HfSn2O6 in Pbcn was studied in r2SCAN+rVV10, where its crystal density equals 7.83 g/cm3, its energy relative to competing phases equals 32 meV/atom and its cohesive energy (E_coh) equals 5.97 eV per atom. Within r2SCAN, Sr3CoNbN4 in P-1 is found to have a crystal density of 4.40 g/cm3, an energy relative to competing phases of 137 meV/atom and a cohesive energy (E_coh) of 4.89 eV per atom.